Simulation summary

As1 Fe1 N1 Th1 in P4/nmm, interstitial hydrogen (H_i)
functional: r2SCAN meta-GGA
remark: may include the filling of a band
binding energy of a single interstitial H atom: -0.79 eV

Hf2C in P-3m1, interstitial H
functional: r2SCAN meta-GGA
binding energy of a single interstitial H atom: 1.17 eV
volume change on inserting one H atom: 1.1 Å³
change in the cell's net magnetic moment due to a single hydrogen interstitial: 0.00 μ_B

Hf4 N3 in R3m, interstitial hydrogen (H_i)
functional: r2SCAN meta-GGA
binding energy of a single interstitial H atom: 1.03 eV
volume change on inserting one H atom: 1.5 Å³
change in the cell's net magnetic moment due to a single hydrogen interstitial: -1.33 μ_B

Ag2 Cu1 Sb1 Te4 in I-42m, interstitial hydrogen (H_i)
functional: r2SCAN+rVV10
binding energy of a single interstitial H atom: -0.39 eV
volume change on inserting one H atom: -3.0 Å³
change in the cell's net magnetic moment due to a single hydrogen interstitial: 0.00 μ_B

Pd3Pb2P in Cmc21, interstitial H
functional: r2SCAN meta-GGA
binding energy of a single interstitial H atom: -0.61 eV
volume change on inserting one H atom: 6.9 Å³
change in the cell's net magnetic moment due to a single hydrogen interstitial: 0.00 μ_B

ErTl2 in Cmmm, interstitial H
functional: r2SCAN meta-GGA
remark: 4f moments left out
binding energy of a single interstitial H atom: 0.13 eV
volume change on inserting one H atom: 4.5 Å³
change in the cell's net magnetic moment due to a single hydrogen interstitial: 0.00 μ_B

N6 Ta3 Y1 in P2_1/m, interstitial hydrogen (H_i)
functional: r2SCAN meta-GGA
remark: in a cell of 40 atoms, may include the filling of a band
binding energy of a single interstitial H atom: -0.01 eV

Ba1 Cd11 in I4_1/amd, interstitial hydrogen (H_i)
functional: r2SCAN meta-GGA
binding energy of a single interstitial H atom: -0.56 eV
volume change on inserting one H atom: 5.7 Å³
change in the cell's net magnetic moment due to a single hydrogen interstitial: 0.00 μ_B

Co1 Pt2 in I4_1/amd, interstitial hydrogen (H_i)
functional: r2SCAN meta-GGA
binding energy of a single interstitial H atom: -0.20 eV
volume change on inserting one H atom: 3.3 Å³
change in the cell's net magnetic moment due to a single hydrogen interstitial: 0.06 μ_B
net magnetic moment reduction caused by one added H atom: -0.06 μ_B

Hf1 N3 Y2 in Immm, interstitial hydrogen (H_i)
functional: r2SCAN meta-GGA
binding energy of a single interstitial H atom: -0.84 eV
volume change on inserting one H atom: 3.9 Å³
change in the cell's net magnetic moment due to a single hydrogen interstitial: 0.00 μ_B

Nb4CoSi in P4/mcc, interstitial H
functional: r2SCAN meta-GGA
binding energy of a single interstitial H atom: 0.45 eV
volume change on inserting one H atom: 3.0 Å³
change in the cell's net magnetic moment due to a single hydrogen interstitial: 0.00 μ_B

Hf1 N5 Zr5 in C2/m, interstitial hydrogen (H_i)
functional: r2SCAN meta-GGA
binding energy of a single interstitial H atom: 0.60 eV
volume change on inserting one H atom: -0.5 Å³
change in the cell's net magnetic moment due to a single hydrogen interstitial: 0.00 μ_B

TmPdSn in P-62m, interstitial H
functional: r2SCAN meta-GGA
remark: 4f moments left out
binding energy of a single interstitial H atom: 0.60 eV
volume change on inserting one H atom: 1.8 Å³
change in the cell's net magnetic moment due to a single hydrogen interstitial: 0.00 μ_B

Pd7In in I4/mmm, interstitial H
functional: r2SCAN meta-GGA
binding energy of a single interstitial H atom: 0.23 eV
volume change on inserting one H atom: 2.6 Å³
change in the cell's net magnetic moment due to a single hydrogen interstitial: 0.00 μ_B

Hg3 Mg1 Te4 in P-43m, interstitial hydrogen (H_i)
functional: r2SCAN+rVV10
remark: may include the filling of a band
binding energy of a single interstitial H atom: -1.45 eV

Li5 Pd5 Sr2 in Pmmm, interstitial hydrogen (H_i)
functional: r2SCAN meta-GGA
binding energy of a single interstitial H atom: 0.79 eV
volume change on inserting one H atom: 1.1 Å³
change in the cell's net magnetic moment due to a single hydrogen interstitial: 0.00 μ_B